{"compound": "near-interface regular Si–O bond, a-Al2O3 on a-SiO2", "system": "0.4 Å into the amorphous Al2O3 from interface 1, total charge 0, reaction: Si-O + H2 → Si-H + H-O", "method": "HISS", "remark": "one path at one site in one model; more than one step, with one saddle converged; not checked against measurements", "forward energy barrier [eV]": 3.15, "barrier height for the reverse reaction [eV]": 2.37}
{"compound": "a regular Ga-O bond near the interface of Al2O3 on In0.5Ga0.5As(110)", "system": "0.0 Å into the amorphous Al2O3 from interface 1, the upper (110) face of In0.5Ga0.5As against Al2O3, total charge 0, reaction: Ga-O + H2 → Ga-H + H-O", "method": "hybrid DFT (HSE06)", "remark": "one path at one site in one model; not checked against measurements", "forward energy barrier [eV]": 0.60, "barrier height for the reverse reaction [eV]": 0.36, "reaction energy [eV]": 0.24}
{"compound": "a Ga dangling bond (backed by three N) near the interface of SiO2 on the polar faces of GaN", "system": "0.7 Å into the GaN from interface 1, the Ga face, (0001), of GaN against SiO2, total charge 0, reaction: among the atoms of Ga-H + H2O, a step that breaks Ga-H and O-H and forms Ga-O, Ga-H and H-H", "method": "HISS", "remark": "one path at one site in one model; a more direct path may be much lower; not checked against measurements", "forward energy barrier [eV]": 1.11, "barrier height for the reverse reaction [eV]": 0.02}
{"compound": "Si dangling-bond trap with three C back-bonds near the nitridated SiO2/4H-SiC interface on the polar faces", "system": "0.7 Å into the 4H-SiC from interface 1, the Si face, (0001), of 4H-SiC against nitrided SiO2, total charge 0, reaction: Si-H → H in one of that atom's back bonds", "method": "hybrid DFT (HSE06)", "remark": "one path at one site in one model; this method missed its lab check", "forward energy barrier [eV]": 3.37, "barrier height for the reverse reaction [eV]": 0.15, "reaction energy [eV]": 3.22}
{"compound": "near-interface O vacancy in interface model 2 of SiO2 on Si(001)", "system": "1.4 Å into the Si from interface 1, total charge 0, reaction: Si-Si + H2S → Si-SH + H-Si", "method": "DFT (r2SCAN)", "remark": "one path at one site in one model; may include a change elsewhere in the stack; not checked against measurements", "forward energy barrier [eV]": 1.10, "barrier height for the reverse reaction [eV]": 1.65, "reaction energy [eV]": -0.55}
{"compound": "an In dangling bond (backed by two As and two O) near the interface of Al2O3 on In-terminated InAs(001)", "system": "1.0 Å into the InAs from interface 1, the upper cation-terminated (001) face of InAs against Al2O3, total charge +1, reaction: In-H + H in a bond of the channel → bare In + H2", "method": "hybrid DFT (HSE06)", "remark": "one path at one site in one model; the bonds that change differ from those named; not checked against measurements", "forward energy barrier [eV]": 0.66, "barrier height for the reverse reaction [eV]": 1.64, "reaction energy [eV]": -0.97}
{"compound": "oxygen vacancy near the Al2O3/Al0.25Ga0.75N(0001) interface", "system": "1.1 Å into the amorphous Al2O3 from interface 1, the Ga face, (0001), of Al0.25Ga0.75N against Al2O3, total charge 0, reaction: the O vacancy + H2 → 2 H on its cations", "method": "DFT (r2SCAN)", "remark": "one path at one site in one model; the start was held apart, and is no minimum; a doubtful saddle; no saddle lies above both ends; not checked against measurements", "forward energy barrier [eV]": 0.00}
{"compound": "near-interface N dangling bond back-bonded to three Ga atoms in Al2SiO5/GaN(0001)", "system": "1.1 Å into the GaN from interface 2, the N face, (000-1), of GaN against Al2SiO5, total charge 0, reaction: N-H + H′2 → N-H′ + HH′", "method": "RPBE", "remark": "one path at one site in one model; not checked against measurements", "forward energy barrier [eV]": 1.51, "barrier height for the reverse reaction [eV]": 1.51, "reaction energy [eV]": 0.00}
{"compound": "unsaturated bond on a Si atom bonded to three other Si atoms, close to the interface of HfO2 on Si(001)", "system": "0.6 Å into the Si from interface 1, the upper (001) face of Si against HfO2, total charge 0, reaction: Si• + HCl → Si-Cl + H", "method": "RPBE", "remark": "one path at one site in one model; the bonds that change differ from those named; the released atom ends up bonded, not free; more than one step, with one saddle converged; no saddle lies above both ends; not checked against measurements", "forward energy barrier [eV]": 0.00, "barrier height for the reverse reaction [eV]": 1.21}
{"compound": "regular Si-O bond near the interface of SiO2 on Si0.5Ge0.5(001) strained to Si", "system": "0.6 Å into the Si0.5Ge0.5 from interface 1, total charge 0, reaction: Si-O + NH3 → Si-NH2 + H-O", "method": "HISS", "remark": "one path at one site in one model; the bonds that change differ from those named; not checked against measurements", "forward energy barrier [eV]": 1.76, "barrier height for the reverse reaction [eV]": 0.32, "reaction energy [eV]": 1.44}
{"compound": "an O dangling bond (backed by one Ge) near the interface of GeO2 on Ge(110)", "system": "1.8 Å into the amorphous GeO2 from interface 1, total charge 0, reaction: O-H → bare O + H in a nearby bond", "method": "hybrid DFT (HSE06)", "remark": "one path at one site in one model; not checked against measurements", "forward energy barrier [eV]": 3.07}
{"compound": "Si dangling bond back-bonded to two O atoms and one Si atom near the SiO2/Si0.75Ge0.25(110) interface (Si0.75Ge0.25 strained to Si)", "system": "1.4 Å into the amorphous SiO2 from interface 1, total charge -1, reaction: Si-H → H in one of that atom's back bonds", "method": "hybrid DFT (HSE06)", "remark": "one path at one site in one model; the bonds that change differ from those named; the reactants have a lower arrangement; this method missed its lab check", "forward energy barrier [eV]": 0.25}